MoCl5 adsorbed on the Mo(110) surface precovered with 8.0 × 10^14 Cl atoms/cm², lateral cell area: 1.12 nm² by rev-vdW-DF2 (remark: this method missed its lab check on clean surfaces; the layer rearranges into a higher form than its reference, and a lower one may exist; an adsorbed state may be short-lived; it may split as it lands; it binds differently on the clean surface) → change in adsorption energy from the clean surface (positive if weaker) 5.23 eV
ZrCp(NMe2)3 adsorbed on hydroxylated monoclinic ZrO2(-111), with 4.5 bridging OH per nm², molecular adsorption, coverage 0.75 nm⁻² by ωB97M-V//r2SCAN+rVV10 (remark: not checked against measurements) → adsorption energy (negative if bound) -1.81 eV
non-crystalline InGaZnO4 formed by cooling at 3 kelvin per picosecond, Zn atom (bonded to 4 O; 3.98 Å from the defect) at interstitial H (charge +1; as a hydroxyl; nearest metals In at 2.3 Å, Zn at 2.4 Å, Zn at 2.4 Å, Ga at 2.7 Å and In at 2.8 Å) by HSE06 on r2SCAN geometries (remark: such values missed their lab check; a learned potential made the glass; includes a lasting rearrangement of the glass) → quadrupole coupling C_Q of ⁶⁷Zn 13.3 MHz
Al-decorated (10-11)[1-210] symmetric tilt grain boundary in hcp Ru, Ru-site substitution, solute areal density 7.6 nm⁻² by r2SCAN + Landauer transport (remark: this method missed its lab check on pure metals' clean boundaries; may not be converged) → specific resistance added to the clean boundary's 0.267 fΩ m², specific resistance 0.551 fΩ m², mean electron reflection probability 47.2 %, Landauer conductance per area 0.8572 ×10¹⁵ S/m²
Nb in Im-3m, #229, P substituting for Nb at the (112) coherent twin boundary, laterally displaced from the ideal structure by r²SCAN (remark: not checked against measurements; the reference site may not be converged) → segregation energy (on the site nearest the fault plane, negative if bound) -0.227 eV, segregation energy (on the lowest site near the fault, negative if bound) -0.271 eV
gas-phase reaction Nb(NEt2)5 + NH3 → Nb(NH2)(NEt2)4 + HNEt2 by PBE0-D3(BJ) (remark: not checked against measurements; the barrier from the reactants' complex may be much higher) → activation enthalpy at 298 K (one step, from separated reactants) 42.5 kJ/mol, activation entropy at 298 K and 1 bar (one step, from separated reactants) -172 J/(mol K)
In-Zn-O in the amorphous phase (In:Zn at. ratio 1:1), O atom (of those within 4 Å) whose 1s level changes most at interstitial H (charge -1) by HSE06 ΔSCF on r2SCAN geometries (remark: not checked against measurements; a learned potential made the glass; without the cell's charged background, about 0.2 eV higher per unit of positive charge; some sites may ionize in a larger cell; some sites include a lasting rearrangement of the glass; most sites probably have a lower form) → core-level O 1s binding-energy shift (relative to its element's mean in the defect-free film, mean over 16 sites) -0.42 eV, core-level O 1s binding-energy shift (relative to its element's mean in the defect-free film, lowest of 16 sites) -1.12 eV, core-level O 1s binding-energy shift (relative to its element's mean in the defect-free film, highest of 16 sites) 0.13 eV, core-level O 1s binding-energy shift (relative to its element's mean in the defect-free film, mean over the 3 sites where it's bonded to 2 In and 1 Zn) -0.39 eV, core-level O 1s binding-energy shift (relative to its element's mean in the defect-free film, mean over the 4 sites where it's bonded to 2 In and 2 Zn) -0.39 eV, core-level O 1s binding-energy shift (relative to its element's mean in the defect-free film, mean over the 3 sites where it's bonded to 3 In and 1 Zn) -0.53 eV
aqueous oxidation of the Ge-H bond of GeH(GeH3)2-H (a cluster model of germanium) by H2O2 with H3O⁺, one-step oxidation mechanism, with 3 additional explicit waters, etchant as a preformed complex at 1 M by PBE0-D3(BJ)/SMD//B3LYP-D4 (remark: this method missed its lab check) → Gibbs energy of the reactant complex relative to the separated reactants (25 °C) 16.8 kJ/mol, Gibbs energy of the transition state relative to the separated reactants (Ge-O forms, H-O forms, Ge-H breaks, O-O breaks and H transfer, 25 °C) 99.7 kJ/mol, Gibbs energy of the product complex relative to the separated reactants (25 °C) -354.4 kJ/mol
wurtzite GaN with Mg on 16.7% of the cation sites and Zr on 16.7% of the cation sites, (0001) film at +2% biaxial strain, one quasi-random Ga32Mg8Zr8N48 cell, single domain by r2SCAN+rVV10 (remark: not checked against measurements) → elastic constant C11 262 GPa, elastic constant C12 115 GPa, elastic constant C13 105 GPa, elastic constant C33 206 GPa, elastic constant C44 85 GPa
IrAl in Pm-3m, #221, vacancy-mediated Al self-diffusion jump, jump distance 2.99 Å, fractional displacement (1, 0, 0) by RPBE + a wind-force scattering model (remark: the same calculation in r2SCAN missed its lab check; the scattering model may not suit this case; the calculated sign isn't robust; its sign is often wrong in transition metals) → electron-wind coefficient K, the wind's effective charge times the resistivity (negative if pushed along the electron flow) (current along the jump) 1 μΩ cm
amorphous In-Ga-Zn oxide (In:Ga:Zn = 4:1:1), metal with a share of the trapped electrons at an O vacancy holding one H (charge -1; with two electrons trapped on metals) by HSE06 on r2SCAN geometries (remark: such values missed their lab check, which had only other elements; a learned potential made the glass; most sites may ionize in a larger cell; some sites aren't minima in HSE06; some sites include a lasting rearrangement of the glass; most sites are probably less stable than at charge +1) → size of the quadrupole coupling C_Q of ¹¹⁵In (mean over 13 sites where that is In) 230 MHz, size of the quadrupole coupling C_Q of ¹¹⁵In (lowest of 13 sites where that is In) 117 MHz, size of the quadrupole coupling C_Q of ¹¹⁵In (highest of 13 sites where that is In) 361 MHz, scatter (1σ) of the size of the quadrupole coupling C_Q of ¹¹⁵In (over 13 sites where that is In) 77 MHz, size of the quadrupole coupling C_Q of ¹¹⁵In (mean over the 3 sites where it's bonded to 3 O) 208 MHz, size of the quadrupole coupling C_Q of ¹¹⁵In (mean over the 6 sites where it's bonded to 4 O) 272 MHz
amorphous InGaZnO_x (In/Ga/Zn molar ratio 3/1/1), O atom (neighbours Ga at 1.82 Å (which has 5 O), Zn at 1.93 Å (4 O), In at 2.11 Å (5 O); 2.78 Å from the defect) at an O vacancy (charge +2; the missing O was bonded to 2 In and 1 Zn; nearest metals In at 2.6 Å, In at 2.6 Å, Zn at 2.9 Å, Ga at 3.1 Å and In at 3.5 Å) by r²SCAN (remark: such values missed their lab check; a learned potential made the glass; includes a lasting rearrangement of the glass) → quadrupole coupling C_Q of ¹⁷O 4.98 MHz, field-gradient asymmetry η 0.66
near-interface O vacancy in GeO2/Ge(001), Δz = 0.8 Å into Ge from interface 2, site with coordination 2 (all Ge) by HSE06 (remark: one site in one model; one charge is only metastable; not converged with the cell's size; this method missed its lab check) → transition level above valence band of amorphous GeO2 (-1/-2) 4.12 eV, transition level below conduction band of amorphous GeO2 (-1/-2) 1.06 eV
isolated system of one neutral strontium atom and one neutral ruthenium atom, lowest electronic state found, positive when Ru carries the partial positive charge by scalar-relativistic r2SCAN → dipole moment (0.8 Å apart) -0.35 D, dipole moment (0.9 Å apart) -0.57 D, dipole moment (1 Å apart) 0.24 D, dipole moment (1.1 Å apart) 0.70 D, dipole moment (1.2 Å apart) 0.65 D, dipole moment (1.3 Å apart) 0.26 D
gas-phase dissociative electron attachment e⁻ + InMe2(hfac) → InMe(hfac) + CH3⁻, hfac: hexafluoroacetylacetonato by PBE0-D3(BJ)//ωB97X-D3(BJ) (remark: not checked against measurements) → thermochemical threshold energy at 0 K 2.80 eV
hexagonal La2O3 in P-3m1, #164, N dopant on an O site, lowest-energy configuration for each charge state by HSE06 (remark: the supercell may bias an open shell's anisotropy; not checked against measurements) → change in formation energy at a hydrostatic volume change of -1.5% (charge 0) 37 meV, change in formation energy at a hydrostatic volume change of +1.5% (charge 0) -35 meV, change in formation energy at -2% biaxial strain in the (001) plane (charge 0) 60 meV, change in formation energy at +2% biaxial strain in the (001) plane (charge 0) -64 meV, change in formation energy at -1% strain under uniaxial stress along [100] (charge 0) 8 meV, change in formation energy at +1% strain under uniaxial stress along [100] (charge 0) -3 meV